DFT results

Task: estimate the MACE-MPA-0 (machine-learned potential) result for Sc3Ir3Rh3AlGa2 [Imm2].
Answer: Hill shear modulus 77.07 GPa, Hill Young's modulus E<sub>H</sub> 203.7 GPa, frequency of the highest optical mode at Γ in the computed cell 317.9 cm^-1, mixing enthalpy with respect to F-43m ScIrRhGa and F-43m ScIrRhAl -1.119 meV/atom, ν (Hill average) 0.321 and longitudinal wave velocity of the polycrystalline aggregate 5.208 km s⁻¹

Task: estimate the MACE-MPA-0 (machine-learned potential) result for SrAgGe3 [I4mm].
Answer: Hill shear modulus 13.63 GPa, Hill Young's modulus E<sub>H</sub> 37.74 GPa, C11 64.47 GPa, C12 49.33 GPa, C13 46.88 GPa and C33 77.28 GPa